compound & symmetry & system & method & remark & result & measured \\
\hline
YScPd(001) & Pnma & 12.5 Å thick film & MS1 & doubtful: it includes the strain energy of another functional's geometry & surface energy σ 1.2 J m⁻² & - \\
HfIrGa5 & P4/mmm & Ge on the Ga site (GeGa) (12-fold site), x_Ge = 10% & rVV10 & - & DOS near E_F (about ±0.4 eV) 0.376 states/eV per atom & - \\
RhPtNi2(100) & I-4m2 & 5.5 Å thick film & DFT-PBEsol & - & magnetic moment 0.6 μB/atom & - \\
ordered GaP0.4As0.2Sb0.4(010) & Imm2 & 8.1 Å thick film & r2SCAN+rVV10 & - & electron affinity (EA) 4.1 eV & - \\
ordered Sr0.75Ca0.25Al2 & Cm & - & r2SCAN-L & - & DOS near E_F (about ±0.4 eV) 0.490 states/eV per atom & - \\
NbVMn2(110) & P4/mmm & 4.1 Å thick film & vdW-DF2 & doubtful & DOS near E_F (about ±0.2 eV) 1.227 states/eV per atom; degree of spin polarisation around E_F -21.73 %; largest atomic spin magnetic moment 0.949 μ_B & - \\
MnPd2Ga & I4/mmm & (100) surface, 7.9 Å film & DFT (r2SCAN) & - & surface energy σ 1.5 J m⁻² & - \\
YSc2InN4(110) & Imma & 6.9 Å thick film & hybrid DFT (HSE06) & - & calculated band gap E_g 2.2 eV & - \\
PbAl2S4 & P4/nbm & - & hybrid DFT (HSE06) & - & theoretical density 3.974 g/cm³; average nearest-neighbour interatomic distance 2.378 Å; lattice constant a 7.420 Å; cell parameter along the c axis 5.912 Å; average nearest-neighbor distance around Pb (CN = 8) 3.138 Å & PbAl2S4 (tetragonal): density 4.08 g/cm³ (X-ray density) \\
MgScAu2 & - & (110) film, about 9 Å thick, with Ag for the outermost Au & hybrid DFT (HSE06) & - & calculated band gap E_g 0.0 eV & - \\
Lu3HfN4 & Cmmm & - & DFT (r2SCAN) & - & V/N 13 Å3/atom & - \\
La3Mn2N5(010) & Immm & 3.7 Å thick film & hybrid DFT (HSE06) & not the ground state; doubtful & ionization potential 3.3 eV & - \\
Hf3SSe2Te3 & R3 & nanosheet, 2-layer-thick film & HSE06+D3(BJ) & - & calculated E_g^dir 1.281 eV & - \\
A15 V3Al & - & Co on the Al site (Co_Al), sublattice concentration 1/8 & r2SCAN+rVV10 & - & DOS near E_F (about ±0.4 eV) 1.194 states/eV per atom; degree of spin polarisation around E_F -8.59 %; net spin magnetic moment per cell 8.705 μ_B; largest atomic spin magnetic moment 0.849 μ_B & - \\
tetragonal MoB(100) & - & 7.8 Å thick film & hybrid DFT (HSE06) & - & DOS near E_F (about ±0.2 eV) 0.506 states/eV per atom & - \\
ordered Mg1.5Zn0.5In & P4/mmm & neutral Mg-on-In antisite (MgIn), supercell size: 24 atoms & DFT (r2SCAN) & - & mean radial shift ⟨Δr⟩ of the defect's first neighbours (negative if inward) 0.000 Å; largest displacement of a host atom 0.024 Å & - \\
Ta3W2Mo3 & Immm & - & DFT (r2SCAN) & - & ΔE_f -0.2 eV per atom & - \\
TiCo2Ni3Al4 & P4mm & - & vdW-DF2 & doubtful: it includes the strain energy of another functional's geometry & ΔE_f -0.5 eV per atom & - \\
ordered GaSe0.625S0.375 & P3m1 & - & PBEsol+D3(BJ) & doubtful: it includes the strain energy of another functional's geometry & ΔE_f -0.6 eV per atom & - \\
BaMg2Ge2 & I4/mmm & - & hybrid DFT (HSE06) & - & DOS near E_F (about ±0.2 eV) 0.174 states/eV per atom & - \\
V3C(100) & Pmmn & 4.1 Å thick film & DFT (LDA) & doubtful: it includes the strain energy of another functional's geometry & surface energy σ 2.8 J m⁻² & - \\
TaPt2S3Se3 & P3m1 & neutral Pt vacancy (site 2 of 2), 36-atom cell & HSEsol & - & DOS near E_F (about ±0.4 eV) 0.188 states/eV per atom & - \\
D024 TiPd3 & P63/mmc & - & TM & - & DOS near E_F (about ±0.4 eV) 0.467 states/eV per atom & - \\
InGa5Te4S2 & Cm & - & PET-OMAD-S+D3(BJ) (machine-learned potential) & - & arithmetic mean of the Voigt and Reuss shear moduli 15.89 GPa; VRH-averaged elastic modulus E 39.95 GPa; Voigt-Reuss-Hill Poisson ratio ν_VRH 0.257 & - \\
YIrAl4Si2 & P4/mmm & - & OFR2 & - & DOS near E_F (about ±0.4 eV) 0.302 states/eV per atom & - \\
HgGeS & P3m1 & (11-20) surface, 5.3 Å film & DFT (r2SCAN) & - & average nearest-neighbour interatomic distance 2.512 Å; z_max − z_min of the slab's atomic positions 3.614 Å; shortest interatomic contact 2.218 Å & - \\
ordered Hf0.75Zr0.25O2 & C2/m & - & DFT-PBEsol & - & calculated widest band gap in the vicinity of the Fermi level 3.740 eV; calculated highest occupied to lowest unoccupied eigenvalue gap 3.740 eV & - \\
V7Ge & Pm-3 & - & HSE12s & - & DOS near E_F (about ±0.4 eV) 0.699 states/eV per atom & - \\
Sr2MnFeO6 & P4/mmm & neutral B interstitial (B_i), 40-atom host supercell, chemical potentials taken from the elemental phases & OFR2 & doubtful: it includes the strain energy of another functional's geometry & ΔE_f -1.2 eV & - \\
Ni4Al(001) & I4/m & 7.1 Å thick film & hybrid DFT (HSE06) & - & workfunction 4.6 eV & - \\
Ni2CuAl2 & R3m & - & hybrid DFT (HSE06) & - & DOS near E_F (about ±0.4 eV) 0.327 states/eV per atom & - \\
La3YSc2O9 & Cm & F substituting for O (site 3 of 9), 1 in 27 & hybrid DFT (HSE06) & - & calculated widest band gap in the vicinity of the Fermi level 4.264 eV; calculated highest occupied to lowest unoccupied eigenvalue gap 0.228 eV; net spin magnetic moment per cell 1 μ_B; largest atomic spin magnetic moment 0.059 μ_B & - \\